First-principles data

trigonal SiSe₂ in P3̄m1, No. 164, +2.25% equibiaxial strain in (0001) by r2SCAN+rVV10 -> theoretical Eg (direct) 1.414 eV